Compound & Symmetry & Case & Theory & e²qQ/h of ²⁷Al [MHz] & N↑ − N↓ in the atom's Voronoi cell [electrons] \\
\hline
alpha-Al2O3 & R-3c & F on O's site next to Hf on Al's site, charge -1, spin 1/2, about C1 symmetry, nucleus: Al with 1 F at 1.76 Å and 5 O at 1.93 to 2.01 Å, 3.01 Å from the atom with the most spin & PBEsol on HSE06 geometries & -4.58 & 0.070 \\
wurtzite aluminum nitride & P63mc & Li_Al–Sc_Al, charge -1, spin 1/2, about Cs symmetry, nucleus: Al with 4 N at 1.88 to 1.91 Å, 2.92 Å from the atom with the most spin & r2SCAN on HSE06 geometries & 1.93 & -0.002 \\